At the PET-MAD-S 1.6 (machine-learned potential) level, Y2Sb [P4/nmm] shows a lowest zone-centre optic mode frequency (negative when imaginary) of 74.45 cm^-1.

At the HSE06+D3(BJ) level, a free-standing 2D crystal of ZrNbTe4 [C2/m] (2 layers) shows a calculated bandgap energy of 0.0 eV.

At the HSE level, Rh2PtAl4 [C2/m] shows a calculated bandgap energy of 0.0 eV.

At the HSE level, a neutral As vacancy (7-fold site) in Ba2SrAl2As4 [P-1] (36-atom cell) shows a calculated width of the largest electronic gap close to EF of 0.845 eV and a calculated HOMO-LUMO energy gap ΔEHL of 0.000 eV.

At the EAM (force field) level, Co5NiAl2 [Amm2] shows a mean atomic volume of 12 Å^3/atom.

At the r²SCAN level, the neutral C interstitial in ordered Hf0.5Zr0.5Zn [P4/mmm] (32-atom cell) shows a maximum displacement of a host atom from its unrelaxed position of 0.282 angstrom.

According to r²SCAN, the (100) surface of Zr4PtCu [I422] (6.6 Å film) has a workfunction of 3.3 eV.

At the HISS+SOC level, a neutral vacancy on the Rh sublattice in Ca2Rh3As [R-3m] (24-atom cell) shows an electronic DOS in a window of about ±0.4 eV centered on the Fermi energy of 0.334 states/eV per atom.